## monoclinic zirconium(IV) oxide (space group P21/c), F incorporated on the O sublattice, charge state +1, 3-fold coordinated O site, C1 symmetry
RPBE at r2SCAN's lattice results
⟨d(F–Zr)⟩ over 2 Zr neighbors of the defect F: 2.187 Å